Calculated properties

monoclinic HfO<sub>2</sub>, Al<sub>Hf</sub>–W<sub>Hf</sub> complex, lowest formation energy configuration for each q | DFT-HSE06 (remark: the supercell may bias an open shell's anisotropy; its two charges lie on unlike sites or axes; not checked against measurements) | transition level above the valence band top at a hydrostatic volume change of -1.5% (+1/0) 3.226 eV | transition level above the valence band top at a hydrostatic volume change of +1.5% (+1/0) 3.242 eV | transition level above the valence band top at -2% biaxial strain in the (001) plane (+1/0) 3.315 eV | transition level above the valence band top at +2% biaxial strain in the (001) plane (+1/0) 3.274 eV | transition level above the valence band top at -1% strain under uniaxial stress along [100] (+1/0) 3.270 eV | transition level above the valence band top at +1% strain under uniaxial stress along [100] (+1/0) 3.173 eV
Mo on Si's site near the interface of amorphous SiO2 on monolayer MoS2, 6.9 Å into the amorphous SiO2 from interface 2, at a site bonded to 4 O | HISS (remark: one site in one model; includes a wider rearrangement of the stack; the same calculation in HSE06 missed its lab check) | effective correlation energy U (charge 0) 3.76 eV
1T-HfS<sub>2</sub>, K<sub>i</sub> center | r2SCAN+rVV10 | distance from the K atom to its nearest neighbour, S (charge +1) 2.77 Å
amorphous In-Ga mixed oxide with a molar In-to-Ga ratio of 3:1, O atom (bonded to 2 In and 1 Ga; 3.11 Å from the defect) at an O vacancy (charge 0; the missing O was bonded to 3 In and 1 Ga; nearest metals Ga at 1.6 Å, In at 2.0 Å, In at 2.3 Å, In at 2.7 Å and Ga at 3.4 Å) | HSE06 on r2SCAN geometries (remark: such values missed their lab check; a learned potential made the glass; it may ionize in a larger cell) | quadrupole coupling C_Q of ¹⁷O 4.27 MHz
prereaction complex for the ligand exchange RuCl2(CO)3(g) + Al(CH3)3(g) → Ru(CH3)Cl(CO)3(g) + Al(CH3)2Cl(g), calculated as a singlet | r2SCAN-D4//ωB97X-D3(BJ) (remark: not checked against measurements) | enthalpy at 298 K relative to the separated reactants -47.8 kJ/mol
aniline adsorbed on fluorinated bixbyite Y2O3(111), with 9.3 F per nm², adsorbed without dissociation, 0.52/nm² | r2SCAN+rVV10 (remark: one of several forms of this termination) | net Bader charge on the adsorbate 0.08 e | vacuum level shift on adsorption -0.40 eV
B2 Nb1 in P6/mmm, #191, interstitial Zn (Zn<sub>i</sub>) diffusion | DFT-r2SCAN (remark: not checked against measurements; the ideal crystal is unstable in this method) | migration barrier (in all three dimensions) 3.44 eV | solution energy at the highest saddle (against bulk Zn) 10.81 eV | energy of the true interstitial above the lowest form, where it takes a host atom's site 3.24 eV | migration barrier as a true interstitial, never resting on a host atom's site 0.20 eV
reaction SiH3Cl* → SiH3* + Cl* on Si-terminated CoSi2(111) precovered with 2.7 Me-amd per nm², 1.49 nm² cell, Me-amd: N,N'-dimethylacetamidinate | harmonic transition-state theory on rev-vdW-DF2 (remark: this method missed its lab check on clean surfaces' barriers; the layer has a lower arrangement that the search missed; any barrier to entering the layer is left out; the saddle is mainly another motion than the bond's breaking) | log10 of the reaction probability per collision from the gas (300 °C, if the layer doesn't block it) -6.6
Se segregated at the Σ9 (114)[1-10] symmetric tilt grain boundary in bcc Mo, Mo substitutional site, 1.5 Å off the boundary plane, 1 solute/0.84 nm² | DFT-r2SCAN (remark: this method missed its lab check) | segregation energy from a substitutional site in bulk Mo (negative if bound) -1.34 eV
an O vacancy with added H near the interface of SiO2 on relaxed Si0.5Ge0.5(001), 0.0 Å into the amorphous SiO2 from interface 1 | TASK (remark: one site in one model; one charge is only metastable; the same calculation in HSE06 missed its lab check) | transition level above valence band of Si0.5Ge0.5 (0/-1) -0.08 eV
P substituting for Ti at the coincidence interface of C54 TiSi2(001) with Ta-terminated WC-type TaN(0001), one solute atom per 1.38 nm², matched at 7:19 surface cells, rotated by 4.2°, TaN strained by -1.2% and -1.8%, with a the shortest axis and c the longest | DFT-PBEsol (remark: the same calculation in r2SCAN missed its lab check; an idealized interface, with no sites tried inside the TaN; may depend strongly on the coverage; the conductor would break within itself first) | Rice-Wang change in the work of separation per solute atom (negative if embrittling) (solute on the TiSi2 fracture surface) -0.47 eV
V_O–2F complex near the Si<sub>4</sub>O<sub>5</sub>N<sub>2</sub>/Si(001) interface, depth in Si = 0.6 Å, relative to interface 2 | TASK (remark: one site in one model; one charge is only metastable; a nearby site is lower; a lower state of another sort isn't counted; the same calculation in HSE06 missed its lab check) | transition level above valence band of Si (+2/+1) -0.31 eV | transition level above valence band of Si (+2/0) -0.58 eV